TaSi<sub>2</sub> (P6<sub>2</sub>22), interstitial manganese
functional: r2SCAN meta-GGA
remark: not checked against measurements
E<sub>sol</sub>(Mn) vs. bulk Mn: 2.38 eV

fluorosilicate glass (SiOF) with 7% F (modelled as Si36F8O68), one H2O molecule, at one cell's lowest site, centred 2.85 Å from the nearest atom of the undisturbed glass, closest contact H to F 1.93 Å
functional: r2SCAN on r2SCAN+rVV10 geometries
remark: not checked against measurements; the glass is a bond-switching model
dissolution energy (referenced to the free gas, negative if favorable): -0.33 eV

Ru<sub>2</sub>Al<sub>3</sub> (I4/mmm), Cl trapped at a vacancy of Ru, Cl coordination: 4 Ru + 5 Al, one Al shifted from Al site to Ru site, includes vacancy creation, Cl source: HCl (H<sub>2</sub> evolved), reference for removed Ru: pure element
functional: r2SCAN meta-GGA
remark: not checked against measurements
solution energy without ZPE correction: 4.84 eV
ZPE-corrected solution energy: 4.85 eV

an extra Cu atom in hydrogenated amorphous carbon (a-C:H) with 36% H, charge 0, mean over cells' lowest sites
functional: r2SCAN+rVV10 on r2SCAN geometries
remark: not checked against measurements; the glass is a bond-switching model; the glass settled further in some cells
insertion energy relative to bulk Cu: 1.62 eV
E<sub>sol</sub> (ref. free Cu atom): -2.52 eV